Computed values

With DFT (r2SCAN), we obtain for Fe1 Mn2 O6 Sb1 (Pc) (remark: not an altermagnet) a spin polarisation of the current along its most favourable direction of 0.00 %, a largest altermagnetic band splitting of 0.00 eV and a mean altermagnetic spin-splitting energy ⟨ΔE⟩ of 0.000 eV.
With DFT (r2SCAN), we obtain for Fe13Ga3 (Amm2) (remark: not an altermagnet) a spin polarisation of the current along its most favourable direction of 0.00 %, a largest altermagnetic band splitting of 0.00 eV and a mean altermagnetic spin-splitting energy ⟨ΔE⟩ of 0.000 eV.
Calculations on Ba1 Co1 H6 Rb1 (F-43m) with DFT (r2SCAN) (remark: not an altermagnet) yield a spin polarisation of the current along its most favourable direction of 0.00 %, a largest altermagnetic band splitting of 0.00 eV and a mean altermagnetic spin-splitting energy ⟨ΔE⟩ of 0.000 eV.
Calculations on Fe2 Si3 (P-3m1) with DFT (r2SCAN) (remark: not an altermagnet) yield a spin polarisation of the current along its most favourable direction of 0.00 %, a largest altermagnetic band splitting of 0.00 eV and a mean altermagnetic spin-splitting energy ⟨ΔE⟩ of 0.000 eV.
With DFT (r2SCAN), we obtain for Th2Zn17-type Sm2Fe15Al2 (R-3m) (remark: not an altermagnet) a spin polarisation of the current along its most favourable direction of 0.00 %, a largest altermagnetic band splitting of 0.00 eV and a mean altermagnetic spin-splitting energy ⟨ΔE⟩ of 0.000 eV.
With DFT (r2SCAN), we obtain for Cu4 Hg1 Sc1 (F-43m) (remark: not an altermagnet) a spin polarisation of the current along its most favourable direction of 0.00 %, a largest altermagnetic band splitting of 0.00 eV and a mean altermagnetic spin-splitting energy ⟨ΔE⟩ of 0.000 eV.
With DFT (r2SCAN), we obtain for Ce1 Ni2 Sn2 (P4/nmm) (remark: not an altermagnet) a spin polarisation of the current along its most favourable direction of 0.00 %, a largest altermagnetic band splitting of 0.00 eV and a mean altermagnetic spin-splitting energy ⟨ΔE⟩ of 0.000 eV.
With r2SCAN+U, we obtain for Ba3 O6 V1 (Cmc21) (remark: not an altermagnet) a spin polarisation of the current along its most favourable direction of 0.00 %, a largest altermagnetic band splitting of 0.00 eV and a mean altermagnetic spin-splitting energy ⟨ΔE⟩ of 0.000 eV.